LuYO3 (C2) | r2SCAN meta-GGA | largest linear electro-optic coefficient: 0.23 pm/V | largest EO figure of merit n³r: 1.74 pm/V | largest n³r divided by the dielectric constant along the field: 0.14 pm/V
ZnCr2Se2S2 (F-43m) | r2SCAN meta-GGA | E above hull: 11 meV per atom | crystal binding energy relative to isolated atoms: 3.73 eV atom⁻¹ | calculated density: 4.82 g/cm^3
LiGdP4O12 (lithium gadolinium tetraphosphate) (C2/c) | r2SCAN meta-GGA | Li a-axis RMS displacement at 298 K: 0.121 Å | RMS atomic displacement (Li, b axis, 298 K): 0.101 Å | √⟨u_c²⟩ of Li at 298 K: 0.116 Å | Gd a-axis RMS displacement at 298 K: 0.076 Å | RMS atomic displacement (Gd, b axis, 298 K): 0.074 Å | √⟨u_c²⟩ of Gd at 298 K: 0.075 Å
Cd2P3Cl (C2/c) | r2SCAN meta-GGA | ω_LO,max: 449 cm^-1